Calculations on monoclinic MgAsS2Br in C2/m with r²SCAN+rVV10 yield an electron effective mass along the b axis of 0.17 m₀, a m_e* (23° from [101]) of 1.9 m₀ and a m_e* (8° from [10−1]) of 6.0 m₀.
With r²SCAN, we obtain for monoclinic Ta5TiC4 in C2/m an E_form of -0.70 eV atom⁻¹.
Calculations on orthorhombic ZnScY2 in Imm2 with r²SCAN yield an avg. Im ε_inter for λ from 800 to 2500 nm of 35.
With r²SCAN+rVV10, we obtain for monoclinic Sc5GeTe5 in C2/m a Fermi-level density of states g(E_F) in the presence of SOC of 0.27 per eV per atom.
With r²SCAN+rVV10, we obtain for monoclinic PuCdRbS3 in P2_1/m an electron effective mass along the b axis of 3.8 m₀ and an electron effective mass at 17° from the normal to the bc plane of 35 m₀.
With r²SCAN+rVV10, we obtain for monoclinic PtCoTe4 in C2/m an imaginary part of the interband dielectric function at 3 eV of 12 and an imaginary part of the interband dielectric function at 5 eV of 6.8.
Calculations on cubic MnRb6Cl8 in Fm-3m with r²SCAN+U+rVV10 yield a conduction-band effective mass of 0.51 m₀.
With r²SCAN+U, we obtain for FeV3O8 in P-1 an avg. Bader charge (Fe) of 1.97 e, an avg. Bader charge (V) of 2.27 e and an avg. Bader charge (O) of -1.10 e.
Calculations on monoclinic Mo4Zr2C3As3 in C2/c with r²SCAN yield a density of states at the Fermi energy of 0.44 per eV per atom.
With r²SCAN, we obtain for TaV2W3Mo6 in Cmmm an avg. Bader charge (Ta) of 0.25 e, an avg. Bader charge (V) of 0.57 e, an avg. Bader charge (W) of -0.10 e and an avg. Bader charge (Mo) of -0.18 e.
With r²SCAN+rVV10, we obtain for triclinic SnBSe3 in P1 a G of 13.0 GPa, an E of 33.0 GPa, a Poisson coefficient of 0.27, a ρ of 4.93 g/cm^3, a bulk modulus of 21.6 GPa and an elastic anisotropy index Aᵁ of 6.2.
With r²SCAN, we obtain for trigonal Pt2MgCaSi2 in P-3m1 a NN Pt–Si separation of 2.43 angstrom, a NN Mg–Pt separation of 2.79 angstrom and a NN Ca–Si separation of 3.22 angstrom.